Ga2 In1 P3 (I$\bar{4}$m2), P = 2 GPa by GGA-PBEsol -> mean atomic volume 21 Å³ per atom
InZn3GaSe6 (R3m) by r2SCAN+D3(BJ) -> mean atomic volume 24 Å³ per atom
F6 In2 Zr1 (P$\bar{3}$m1), biaxially strained by -3.6% in the (0001) plane by optB88-vdW -> mean atomic volume 17 Å³ per atom
Cs1 I1 K2 O1 (P4/mmm) by LDA -> mean atomic volume 31 Å³ per atom
Au1 C2 Nb4 S1 (P$\bar{6}$m2) by MACE-MPA-0 (machine-learned potential) -> mean atomic volume 15 Å³ per atom
Al2 Ga1 In1 O6 (Cm) by r²SCAN -> mean atomic volume 11 Å³ per atom
B3GaP4 (P3m1) by r²SCAN -> mean atomic volume 14 Å³ per atom
Ag1 Ca4 Zn1 (P4/mmm) by LDA -> mean atomic volume 28 Å³ per atom